orthorhombic Nb7Si8O28(AsO4) [No. 42]; r2SCAN (remark: the magnetic order is undecided); magnetic moment per atom: 0.0 μ_B/atom
trigonal Sr2ZrN2 [No. 164]; r2SCAN+rVV10; magnetic moment per atom: 0.0 μ_B/atom
tetragonal RuCuBe2 [No. 123]; r2SCAN; magnetic moment per atom: 0.0 μ_B/atom
orthorhombic RbBaTaS4 [No. 62]; r2SCAN; magnetic moment per atom: 0.0 μ_B/atom
monoclinic Sc8Sb4S3 [No. 12]; r2SCAN; magnetic moment per atom: 0.0 μ_B/atom
tetragonal AuSn3Se2 [No. 139]; r2SCAN; magnetic moment per atom: 0.0 μ_B/atom
hexagonal Fe3Al2Ge [No. 194]; r2SCAN; magnetic moment per atom: 0.0 μ_B/atom
monoclinic La3NI3 [No. 11]; r2SCAN+rVV10; magnetic moment per atom: 0.0 μ_B/atom
trigonal Sb3Te2S [No. 164]; HSE06+D3; magnetic moment per atom: 0.0 μ_B/atom
monoclinic Ca5CdO6 [No. 12]; r2SCAN; magnetic moment per atom: 0.0 μ_B/atom
Ti2HgN [P63/mmc]; r2SCAN; magnetic moment per atom: 0.0 μ_B/atom
Ca2Ga2O2Se3 [Pbcn]; HSE06; magnetic moment per atom: 0.0 μ_B/atom
Sm3Fe2Ge7 [Cmmm]; r2SCAN (remark: 4f moments left out); magnetic moment per atom: 0.0 μ_B/atom
tetragonal Hf3Te2 [No. 139]; rev-vdW-DF2; magnetic moment per atom: 0.0 μ_B/atom
monoclinic Zr4Ga2S [No. 12]; r2SCAN; magnetic moment per atom: 0.0 μ_B/atom
tetragonal Cs2K2TeO5 [No. 136]; r2SCAN; magnetic moment per atom: 0.0 μ_B/atom
monoclinic K3TiS3 [No. 12]; r2SCAN; magnetic moment per atom: 0.0 μ_B/atom
Ba3Zr2O7 [I4/mmm]; r2SCAN; magnetic moment per atom: 0.0 μ_B/atom
orthorhombic La5As4Se [No. 71]; r2SCAN+rVV10; magnetic moment per atom: 0.0 μ_B/atom
cubic Y3AlO [No. 221]; r2SCAN; magnetic moment per atom: 0.0 μ_B/atom
orthorhombic TaNbO5 [No. 62]; r2SCAN; magnetic moment per atom: 0.0 μ_B/atom
hexagonal Fe6Ge2Si [No. 189]; r2SCAN; magnetic moment per atom: 1.5 μ_B/atom
ZrSi [Fm-3m]; r2SCAN; magnetic moment per atom: 0.0 μ_B/atom
trigonal GeSiO4 [No. 152]; HSE06; magnetic moment per atom: 0.0 μ_B/atom
MnGe2O6 [P42/mnm]; r2SCAN+U; magnetic moment per atom: 0.3 μ_B/atom
monoclinic Nb2PtTe7 [No. 12]; r2SCAN+D4; magnetic moment per atom: 0.0 μ_B/atom
monoclinic Sc5SbSe5 [No. 12]; r2SCAN+rVV10; magnetic moment per atom: 0.0 μ_B/atom
Zr2IrZn [P21/m]; r2SCAN; magnetic moment per atom: 0.0 μ_B/atom
Ta2Ni3Ge [P63/mmc]; r2SCAN; magnetic moment per atom: 0.5 μ_B/atom
Tm3Ir2Si3 [Cmcm]; r2SCAN (remark: 4f moments left out); magnetic moment per atom: 0.0 μ_B/atom
orthorhombic Sm2Ni2In [No. 65]; r2SCAN (remark: 4f moments left out); magnetic moment per atom: 0.0 μ_B/atom
tetragonal Zr3SnO8 [No. 121]; r2SCAN; magnetic moment per atom: 0.0 μ_B/atom